DFT results

| crystal | symmetry | method | result |
|---|---|---|---|
| orthorhombic La2RhIr | Amm2 | DFT-r2SCAN | mean Bader charge (La) 1.35 e; mean Bader charge (Rh) -1.20 e; mean Bader charge (Ir) -1.50 e |
| orthorhombic BaAuScSe2S | Cmcm | DFT-r2SCAN | mean Bader charge (Ba) 1.46 e; mean Bader charge (Au) -0.12 e; mean Bader charge (Sc) 1.84 e; mean Bader charge (Se) -1.06 e; mean Bader charge (S) -1.06 e |
| monoclinic PdBr3 | C2/c | r²SCAN+rVV10 | mean Bader charge (Pd) 0.62 e; mean Bader charge (Br) -0.21 e |
| monoclinic BaAcInS4 | P2_1/m | r²SCAN+rVV10 | mean Bader charge (Ba) 1.53 e; mean Bader charge (In) 1.23 e; mean Bader charge (Ac) 2.09 e; mean Bader charge (S) -1.21 e |
| CsAgCu2I4 | I222 | r²SCAN+rVV10 | mean Bader charge (Cs) 0.81 e; mean Bader charge (Ag) 0.34 e; mean Bader charge (Cu) 0.32 e; mean Bader charge (I) -0.45 e |
| cubic AgSi23 | Pm-3n | DFT-r2SCAN | mean Bader charge (Ag) 0.17 e; mean Bader charge (Si) -0.01 e |
| tetragonal In5Bi3 | I4/mcm | r²SCAN+rVV10 | mean Bader charge (In) 0.22 e; mean Bader charge (Bi) -0.36 e |
| triclinic K2FeBr4 | P-1 | r²SCAN+U+rVV10 | mean Bader charge (K) 0.86 e; mean Bader charge (Fe) 1.17 e; mean Bader charge (Br) -0.72 e |
| orthorhombic CaLaAgSe2S | Cmcm | r²SCAN+rVV10 | mean Bader charge (Ag) 0.14 e; mean Bader charge (Ca) 1.55 e; mean Bader charge (La) 1.82 e; mean Bader charge (Se) -1.15 e; mean Bader charge (S) -1.20 e |
| Na2LiPaS4 | P2/m | DFT-r2SCAN | mean Bader charge (Na) 0.86 e; mean Bader charge (Li) 0.91 e; mean Bader charge (Pa) 2.35 e; mean Bader charge (S) -1.25 e |
| triclinic Mn3Cr3W2O16 | P1 | r²SCAN+U | mean Bader charge (Mn) 1.94 e; mean Bader charge (Cr) 1.88 e; mean Bader charge (W) 3.20 e; mean Bader charge (O) -1.12 e |
| orthorhombic Ca2ZnWN4 | Pmn2_1 | DFT-r2SCAN | mean Bader charge (Ca) 1.49 e; mean Bader charge (Zn) 1.11 e; mean Bader charge (W) 2.40 e; mean Bader charge (N) -1.63 e |
| SrZnSnF6 | P312 | DFT-r2SCAN | mean Bader charge (Sr) 1.71 e; mean Bader charge (Zn) 1.50 e; mean Bader charge (Sn) 1.68 e; mean Bader charge (F) -0.82 e |
| tetragonal SrAu2SnGe | P4/nmm | DFT-r2SCAN | mean Bader charge (Sr) 1.45 e; mean Bader charge (Au) -0.90 e; mean Bader charge (Sn) 0.24 e; mean Bader charge (Ge) 0.11 e |
| monoclinic Y2W3Si4 | P2_1/c | DFT-r2SCAN | mean Bader charge (Y) 1.56 e; mean Bader charge (W) 0.11 e; mean Bader charge (Si) -0.86 e |
| scheelite LuVO4 | - | DFT-r2SCAN | mean Bader charge (Lu) 2.30 e; mean Bader charge (V) 2.31 e; mean Bader charge (O) -1.15 e |
| triclinic Mg3In2Sn6 | P-1 | DFT-r2SCAN | mean Bader charge (Mg) 1.44 e; mean Bader charge (In) -0.17 e; mean Bader charge (Sn) -0.66 e |
| orthorhombic BaGdO3 | Imma | DFT-r2SCAN | mean Bader charge (Ba) 1.58 e; mean Bader charge (Gd) 2.14 e; mean Bader charge (O) -1.24 e |
| Li2ScGaBr6 | R3 | r²SCAN+rVV10 | mean Bader charge (Li) 0.91 e; mean Bader charge (Sc) 1.92 e; mean Bader charge (Ga) 0.69 e; mean Bader charge (Br) -0.74 e |
| tetragonal ScWRh6 | P4/mmm | DFT-r2SCAN | mean Bader charge (Sc) 1.60 e; mean Bader charge (W) 1.13 e; mean Bader charge (Rh) -0.45 e |
| monoclinic Li2US3 | C2/m | DFT-r2SCAN | mean Bader charge (Li) 0.91 e; mean Bader charge (U) 2.08 e; mean Bader charge (S) -1.30 e |
| Bi2NiCoO6 | P21/c | r²SCAN+U | mean Bader charge (Bi) 2.07 e; mean Bader charge (Ni) 1.33 e; mean Bader charge (Co) 1.53 e; mean Bader charge (O) -1.17 e |
| monoclinic KH3Se2O8 | P2_1/c | DFT-r2SCAN | mean Bader charge (K) 0.91 e; mean Bader charge (H) 0.66 e; mean Bader charge (Se) 2.95 e; mean Bader charge (O) -1.10 e |
| UO3 | I41/amd | DFT-r2SCAN | mean Bader charge (U) 3.05 e; mean Bader charge (O) -1.02 e |
| orthorhombic YFe | Pnma | DFT-r2SCAN | mean Bader charge (Y) 1.41 e; mean Bader charge (Fe) -1.41 e |
| orthorhombic Sr6Ca3Ir | Cmcm | DFT-r2SCAN | mean Bader charge (Sr) 0.78 e; mean Bader charge (Ca) -0.55 e; mean Bader charge (Ir) -3.02 e |
| triclinic Rh7Pt4Ga | P-1 | DFT-r2SCAN | mean Bader charge (Rh) 0.02 e; mean Bader charge (Pt) -0.24 e; mean Bader charge (Ga) 0.78 e |
| monoclinic Y5ScP6 | C2/m | DFT-r2SCAN | mean Bader charge (Y) 1.85 e; mean Bader charge (Sc) 1.75 e; mean Bader charge (P) -1.84 e |
| triclinic Cu6OF11 | P1 | DFT-r2SCAN | mean Bader charge (Cu) 1.45 e; mean Bader charge (O) -0.88 e; mean Bader charge (F) -0.71 e |
| tetragonal ZrCu2Al2 | P4/nmm | DFT-r2SCAN | mean Bader charge (Zr) 1.54 e; mean Bader charge (Cu) -2.11 e; mean Bader charge (Al) 1.34 e |
| monoclinic TiAsO4 | Cm | r²SCAN+U | mean Bader charge (Ti) 2.43 e; mean Bader charge (As) 2.36 e; mean Bader charge (O) -1.20 e |
| orthorhombic Ca6Pt5Au | Immm | DFT-r2SCAN | mean Bader charge (Ca) 1.37 e; mean Bader charge (Pt) -1.44 e; mean Bader charge (Au) -1.07 e |